{"formula": "Al4P3As", "sg": "R3m", "case": "Ge substituting for Al (site 3 of 4), 1 in 16", "xc": "SevenNet-l3i5 (machine-learned potential)", "substitutional energy [eV]": 1.35}
{"formula": "ZnCd2Ga2GeO8", "sg": "Cm", "xc": "GGA-PBE", "mean atomic volume [Å^3/atom]": 12.2}
{"formula": "Si2COS", "sg": "Cc, monoclinic", "case": "(010) surface plane, t_film = 9.3 Å", "xc": "GGA-PBE", "EA [eV]": 3.92}
{"formula": "La7RuPdTe2", "sg": "Cm, monoclinic", "case": "Cl replacing Te (Cl_Te) (7-fold site), doped with 25% chlorine", "xc": "GGA-PBE", "near-Fermi-level density of states (DOS, window half-width ≈ 0.4 eV) [states/eV per atom]": 1.008}
{"formula": "ordered W0.5Mo0.5O3", "sg": "Pmc21, orthorhombic", "case": "2D sheet, 2-layer stack", "xc": "GGA-PBE", "electron effective mass m* [m0]": 0.51}
{"formula": "ordered Mg0.75Cd0.25O", "sg": "Pm-3m, cubic", "xc": "r²SCAN", "mean atomic volume [Å^3/atom]": 10.6}
{"formula": "MoReSn2S8", "sg": "Pmm2", "case": "neutral S interstitial, 24-atom cell, from the pure elements", "xc": "rev-vdW-DF2", "E_form [eV]": 0.69}
{"formula": "C", "case": "Li at a substitutional site (Li_C) in a sheet, doped with 3.12% lithium", "xc": "r²SCAN", "remark": "doubtful", "ionization energy [eV]": 3.45}
{"formula": "Sb2S3", "sg": "C2/m, monoclinic", "xc": "HSE06@PBE", "calculated band-gap energy [eV]": 1.40, "observed": "Sb2S3 (orthorhombic, Pnma): band gap = 1.72 eV (298 K, direct)"}
{"formula": "ScAl3N4", "sg": "Pm", "xc": "GGA-PBEsol", "calculated maximum bandgap in the neighbourhood of the Fermi energy [eV]": 3.527, "calculated HOMO-LUMO gap [eV]": 3.527}
{"formula": "PbBi", "sg": "P4/mmm, tetragonal", "case": "(110) surface plane, t_film = 12.2 Å", "xc": "GGA-PBE", "WF [eV]": 3.85}
{"formula": "KAgSb2S4", "sg": "C2", "case": "(100) surface, 17.1 Å film", "xc": "r2SCAN+D4", "EA [eV]": 3.62}
{"formula": "MnP-type PdGe", "sg": "Pnma", "case": "(001) surface, 9.3 Å film", "xc": "PET-OMAD-S (machine-learned potential)", "E_surf [J m-2]": 1.30}
{"formula": "LuNi2B2C", "sg": "I4/mmm", "case": "(100) surface, 6.9 Å film", "xc": "GGA-PBEsol", "WF [eV]": 4.39}
{"formula": "ordered In0.5Ga0.5As", "case": "film with its surfaces parallel to the (100) planes, ~12 Å slab cut parallel to {11-20} of the hexagonal parent structure, with Sb occupying the outermost As sites", "xc": "PBE+D4", "calculated band-gap energy [eV]": 0.96}
{"formula": "ZrTe5", "sg": "Cmcm, orthorhombic", "case": "2D sheet, 3-layer stack", "xc": "PET-MAD-S 1.6+D3(BJ) (machine-learned potential)", "cleavage energy Ecl [J m-2]": 0.29}
{"formula": "ordered Mg0.5Zn0.5O", "sg": "P3m1, trigonal", "case": "with +2% equibiaxial strain applied parallel to (0001)", "xc": "GGA-PBEsol", "a-axis length [Å]": 3.333, "lattice constant c [Å]": 4.984}
{"formula": "CrB-type CaSi", "case": "(001) surface plane, t_film = 5.8 Å", "xc": "GGA-PBEsol", "WF [eV]": 3.51}
{"formula": "ZrNbN2", "sg": "P3m1, trigonal", "case": "neutral Nb-on-Zr antisite defect (Nb_Zr), pure-element reservoirs, 36-atom supercell", "xc": "PET-OMat-S (machine-learned potential)", "E_form [eV]": 1.35}
{"formula": "LiFeP", "sg": "P4/nmm", "case": "(100) surface, 7.3 Å film", "xc": "GGA-PBEsol", "remark": "doubtful", "E_surf [J m-2]": 1.86}
{"formula": "Na3LiAl4O8", "sg": "C2", "case": "neutral O vacancy (site 3 of 4), 32-atom cell", "xc": "PBE+D4", "calculated maximum bandgap in the neighbourhood of the Fermi energy [eV]": 2.930, "calculated HOMO-LUMO gap [eV]": 2.930}
{"formula": "FePTe3", "sg": "C2/m, monoclinic", "xc": "optB88-vdW", "calculated band-gap energy [eV]": 0.00}
{"formula": "ZrTiSiGe", "sg": "Pm", "xc": "PET-OMAD-S (machine-learned potential)", "ΔHf [eV per atom]": -0.84}
{"formula": "ordered In0.8Ga0.2As0.4Sb0.6", "sg": "R3m, rhombohedral", "case": "(11-20) surface plane, t_film = 6.7 Å", "xc": "MACE-MPA-0 (machine-learned potential)", "E_surf [J m-2]": 0.42}